Q: What does r²SCAN give for hexagonal ZnCaLi₄ [P6̄m2, hexagonal]?
A: The volume per atom is 21.8 Å³ per atom.

Q: What does r2SCAN+rVV10 give for BaGe [Cmcm]?
A: The D_calc is 5.38 g cm⁻³, the energy above the convex hull of competing phases is -34 meV atom⁻¹, the cohesive energy (E_coh) is 3.89 eV atom⁻¹ and the electronic DOS g(E_F) is 0.24 per eV per atom.

Q: What does r²SCAN give for the (103) tetragonal CoFe₂ surface [P4/mmm, tetragonal]?
A: The vacuum work function is 4.90 eV.

Q: What does r²SCAN give for BiV3O9 [P21]?
A: The E_f is -2.28 eV atom⁻¹.